According to r2SCAN, K2CuIrH6 (P-3m1) (+0.5% biaxial strain in the (0001) plane) has an elastic strain energy of 0.122 meV per atom and a mean in-plane stress σ∥ (positive = tensile) of 0.280 GPa.
According to PET-MAD-S 1.6 (machine-learned potential), CsIF6 (R-3) (-1% biaxial strain in the (10-10) plane) has an elastic strain energy of 0.388 meV per atom and a mean in-plane stress σ∥ (positive = tensile) of -0.352 GPa.
At the SG4 level, TiGeO4 (I-4m2) (-1.2% biaxial strain in the (110) plane) shows an elastic strain energy of 2.720 meV per atom and a mean in-plane stress σ∥ (positive = tensile) of -3.093 GPa.
At the r2SCAN level, NbLaBa2O6 (R-3) ((0001) biaxial strain, ε = +1.6%) shows an elastic strain energy of 5.736 meV per atom and a mean in-plane stress σ∥ (positive = tensile) of 3.541 GPa.
According to PET-MAD-S 1.6 (machine-learned potential), InScY2N4 (P4mm) ((001) biaxial strain, ε = +2%) has an elastic strain energy of 10.18 meV per atom and a mean in-plane stress σ∥ (positive = tensile) of 5.797 GPa.
According to r2SCAN+SOC, stannite HgCu2GeS4 (I-42m) ((110) biaxial strain, ε = -0.5%) has an elastic strain energy of 0.429 meV per atom and a mean in-plane stress σ∥ (positive = tensile) of -0.693 GPa.
According to HSE06, CuLaO3 (R-3c) ((10-10) biaxial strain, ε = -1.5%) has an elastic strain energy of -27.84 meV per atom and a mean in-plane stress σ∥ (positive = tensile) of -6.324 GPa.
According to r2SCAN, CdZnMg2Se4 (Cm) (+3% equibiaxial strain in (010), other strain components zero) has an elastic strain energy of 16.94 meV per atom and a mean in-plane stress σ∥ (positive = tensile) of 3.276 GPa.
According to rVV10, O1-nickel dioxide (P-3m1) (strained +4.5% in shear between [11-20] and [0001]) (remark: doubtful: it relaxed to a cell whose proportions differ from the given one's by over 8%) has an elastic strain energy of 0.754 meV per atom and a stress in shear of 0.533 GPa.
At the r2SCAN level, W2BiCuO8 (P1) (+1% equibiaxial strain in (001), other strain components zero) shows an elastic strain energy of 2.251 meV per atom and a mean in-plane stress σ∥ (positive = tensile) of 2.655 GPa.
According to r2SCAN, LiNbO3-type MgTiO3 (R3c) (+1% uniaxial strain along [11-20]) has an elastic strain energy of 0.820 meV per atom and a uniaxial stress (tension positive) of 2.598 GPa.
At the r2SCAN level, wurtzite zinc oxide (P63mc) (strained +4.5% in shear between [0001] and [1-100]) shows an elastic strain energy of 2.904 meV per atom and a stress in shear of 1.713 GPa.
According to HISS, Zn2Hg4Se5Te (P3m1) (+3% biaxial strain in the (10-10) plane) has an elastic strain energy of 13.60 meV per atom and a mean in-plane stress σ∥ (positive = tensile) of 2.410 GPa.
At the PBEsol level, CsPbBr3 (cesium lead bromide) (Cmcm) (+3.6% equibiaxial strain in (010), other strain components zero) shows an elastic strain energy of 12.93 meV per atom and a mean in-plane stress σ∥ (positive = tensile) of 1.409 GPa.
According to HSE06+D3(BJ), Sn2ZrSe4Te2 (P3m1) ((0001) biaxial strain, ε = +1.5%) has an elastic strain energy of 3.596 meV per atom and a mean in-plane stress σ∥ (positive = tensile) of 1.563 GPa.
At the r2SCAN+SOC level, MoHfSi2C4 (P3m1) ((0001) biaxial strain, ε = +1%) shows an elastic strain energy of 3.112 meV per atom and a mean in-plane stress σ∥ (positive = tensile) of 3.944 GPa.
According to PET-OMat-S (machine-learned potential), CoAlGe (P4/nmm) (+1% biaxial strain in the (110) plane) has an elastic strain energy of 2.291 meV per atom and a mean in-plane stress σ∥ (positive = tensile) of 2.475 GPa.
According to vdW-DF3-opt1, Cs2HfCl4Br2 (C2/m) (+3% biaxial strain in the (100) plane) has an elastic strain energy of 5.114 meV per atom and a mean in-plane stress σ∥ (positive = tensile) of 0.830 GPa.
According to PBEsol, SnGeSi6 (Pmm2) (strained +4.5% in shear between [010] and [001]) has an elastic strain energy of 8.581 meV per atom and a stress in shear of 2.791 GPa.
At the PBEsol level, YLi2RbCl6 (R-3) (strained +5.4% in shear between [0001] and [1-100]) shows an elastic strain energy of 1.406 meV per atom and a stress in shear of 0.292 GPa.
According to PBEsol, Al2Tl2SSe3 (P3m1) (-3% biaxial strain in the (0001) plane, other dimensions held) has an elastic strain energy of 18.59 meV per atom and a mean in-plane stress σ∥ (positive = tensile) of -4.745 GPa.
According to rev-vdW-DF2, 3R-molybdenum diselenide ([0001] axis strained uniaxially by -2.4%) has an elastic strain energy of 2.039 meV per atom and a uniaxial stress (tension positive) of -1.254 GPa.
According to r2SCAN+D3(BJ), Al6InN7 (R3m) ([0001] axis strained uniaxially by -0.5%) has an elastic strain energy of 0.365 meV per atom and a uniaxial stress (tension positive) of -2.123 GPa.
According to PET-OMat-S (machine-learned potential), Lu2Ti2O7 (lutetium titanate) (C2/m) ([001] axis strained uniaxially by +1.5%) has an elastic strain energy of 1.273 meV per atom and a uniaxial stress (tension positive) of 1.918 GPa.
According to r2SCAN, CuAlTe2 (copper aluminum ditelluride) (I-42d) ((001) biaxial strain, ε = -2.4%) has an elastic strain energy of 7.647 meV per atom and a mean in-plane stress σ∥ (positive = tensile) of -1.906 GPa.
At the PBEsol level, Ac4Se3STe2 (Cm) (+1% uniaxial strain along [010]) shows an elastic strain energy of 0.448 meV per atom and a uniaxial stress (tension positive) of 0.427 GPa.
At the r2SCAN level, AgLaOSe (P4/nmm) ([001] axis strained uniaxially by -1%) shows an elastic strain energy of 0.386 meV per atom and a uniaxial stress (tension positive) of -0.616 GPa.
According to PBEsol, w-boron nitride ([11-20] axis strained uniaxially by -2.4%) has an elastic strain energy of 10.40 meV per atom and a uniaxial stress (tension positive) of -23.98 GPa.
At the r2SCAN level, SrSiO3 (Pm-3m) (+3% uniaxial strain along [110]) shows an elastic strain energy of 10.31 meV per atom and a uniaxial stress (tension positive) of 11.14 GPa.
At the r2SCAN+D3(BJ) level, In2Al2PAsSb2 (Fmm2) (ε = +2% along [100], all other strain components zero) shows an elastic strain energy of 3.714 meV per atom and a uniaxial stress (tension positive) of 2.120 GPa.
According to PBEsol, AuLa3S6 (P-1) (-3.6% equibiaxial strain in (001), other strain components zero) has an elastic strain energy of 35.39 meV per atom and a mean in-plane stress σ∥ (positive = tensile) of -6.898 GPa.
At the PET-MAD-S 1.6 (machine-learned potential) level, Ga2InP3 (Cmc21) ((100) biaxial strain, ε = +1.2%) shows an elastic strain energy of 3.114 meV per atom and a mean in-plane stress σ∥ (positive = tensile) of 1.867 GPa.